First-principles data

When a Zr_Y center in Sr₆YAlB₆O₁₈ (R-3) (in the growth that favours it most) is calculated with r2SCAN with HSE06 band edges, the formation energy for E_F in the middle of the band gap is -0.85 eV.